Simulation summary

Calculations on the entrance-channel complex of the gas-phase RhCl3F3 + HCl → RhCl4F2 + HF protolysis (spin quartet) with ωB97X-D3(BJ) yield a Rh-F distance (bond that the reaction breaks) of 2.09 Å, a Rh-F Mayer bond order (bond that the reaction breaks) of 0.33, a H-Cl distance (bond that the reaction breaks) of 1.77 Å, a H-Cl Mayer bond order (bond that the reaction breaks) of 0.30, a Rh-Cl distance (bond that the reaction forms) of 3.71 Å and a Rh-Cl Mayer bond order (bond that the reaction forms) of 0.04.